HSE06 run on CdSiSe2S (No. 20) finished: computed smallest direct band-gap energy Eg,dir = 3.25 eV
linear response in PBEsol run on KCd2 (Imma) finished: EPC constant λ = 0.45